| Compound | Method | Ge-Cl distance (reacting bond in the first reactant) [Å] | Ge-Cl Mayer bond order (reacting bond in the first reactant) | Hirshfeld charge on the Ge in the first reactant [e] | H-O distance (reacting bond in the second reactant) [Å] | H-O Mayer bond order (reacting bond in the second reactant) |
|---|---|---|---|---|---|---|
| reaction of GeCl₄ with CH₃C(O)OH to form GeCl₃OC(CH₃)(O) and HCl in the gas phase | ωB97X-D3(BJ) | 2.11 | 1.12 | 0.42 | 0.97 | 0.95 |